## CrWO<sub>4</sub> in Cmmm, temperature: 300
Boltzmann equation in r2SCAN+U results
remark: without scattering by spins
r2SCAN+U direction-averaged lattice thermal conductivity κ<sub>L</sub> at 300 K: 41.3 W/(m K)
lowest directional κ<sub>L</sub> at 300 K (r2SCAN+U, phonon BTE): 29.93 W/(m K)
ratio of κ<sub>ph</sub> along the most conductive direction to that along the least conductive (300 K, Boltzmann equation, r²SCAN+U): 2.09

## monoclinic RbCrVO3F3 in Cc, monoclinic
r2SCAN+U results
volume per atom: 14.0 A^3/atom

## Mg<sub>2</sub>Zn<sub>3</sub>O<sub>8</sub>H<sub>8</sub>Br<sub>4</sub>Cl<sub>2</sub> in P-1
an independent-particle absorption spectrum (r2SCAN+rVV10, shifted to HSE06's gap) results
theoretical absorption onset offset E<sub>onset</sub> − E<sub>g</sub>: 0.38 eV
birefringence value (Δn) at λ = 589 nm: 1.117

## eakerite (Ca<sub>2</sub>Al<sub>2</sub>SnSi<sub>6</sub>O<sub>18</sub>(OH)<sub>2</sub>·2H<sub>2</sub>O)
Boltzmann equation in r2SCAN results
wave-like tunneling fraction of the lattice thermal conductivity at 300 K from the Boltzmann transport equation with r2SCAN: 28.00 %
average phonon linewidth-to-frequency ratio at 300 K from the Boltzmann transport equation with r2SCAN: 4.00 %